Calculated properties

[DFT-PBEsol] LuLiTe₂ (R-3m, #166): lowest optical phonon at the zone centre (negative if imaginary) = 94.92 cm⁻¹
[DFT-HSE06] Ca2Cu3AlGe4 (P-4m2): bulk modulus = 78 GPa
[DFT-HSE06] CaZn4Ge3 (P4/mmm), neutral Ge vacancy (8-fold site), 32-atom cell, from the pure elements (remark: doubtful: it includes the strain energy of another functional's geometry): formation energy = 0.29 eV
[DFT-r2SCAN] Fe4NiGa2 (R-3m): lattice constant a = 4.061 Å, lattice constant c = 17.69 Å
[HSEsol+SOC] CoLaBN (P4/nmm, #129), (100) face, 16.6 Å thick film (remark: doubtful: it includes the strain energy of another functional's geometry): surface energy = 2.07 J/m2
[DFT-PBEsol] Sn₄Pd₅Ag₃Zr₄ (P-43m, #215): volume = 18.1 Å³/atom
[DFT-HSE06] Mo3Al8 (C2/m), Zn substituting for Al (site 4 of 4), 1 in 24: substitution energy = 0.93 eV
[CAM-B3LYP] wolframite-type InVO4 (P2/c): calculated widest gap near the Fermi level = 6.160 eV, calculated gap between filled and empty levels = 6.160 eV